First-principles data

When ZrSnS2Se2 (P3m1) (biaxially strained by +1.2% in the (0001) plane) is calculated with LDA, the effective mass of electrons is 0.42 m_e.